GGA-PBEsol run on Al2NP [No. 31] finished: Hill-averaged shear modulus GH = 50.69 GPa, modulus of elasticity (Hill average) = 133.2 GPa, Poisson's ratio (Voigt–Reuss–Hill average) = 0.314, HV (empirical estimate) = 7.654 GPa, polycrystalline longitudinal elastic wave velocity vl = 8.142 km s⁻¹, transverse acoustic velocity vT in polycrystalline form = 4.240 km s⁻¹
PET-MAD-S 1.6 (machine-learned potential) run on AgTiMg4 [No. 123] finished: Hill-averaged shear modulus GH = 23.77 GPa, modulus of elasticity (Hill average) = 62.01 GPa, elastic modulus C11 = 84.95 GPa, elastic modulus C12 = 31.59 GPa, elastic modulus C13 = 50.10 GPa, elastic modulus C33 = 52.15 GPa
GGA-PBEsol run on BiRbSe2 [No. 166] finished: Hill-averaged shear modulus GH = 19.86 GPa, modulus of elasticity (Hill average) = 50.18 GPa, elastic modulus C11 = 64.49 GPa, elastic modulus C12 = 17.90 GPa, elastic modulus C13 = 23.79 GPa
EAM (force field) run on Ag5Co [No. 123] finished: Hill-averaged shear modulus GH = 37.26 GPa, modulus of elasticity (Hill average) = 100.7 GPa, elastic modulus C11 = 181.5 GPa, elastic modulus C12 = 65.37 GPa, elastic modulus C13 = 98.02 GPa, elastic modulus C33 = 130.1 GPa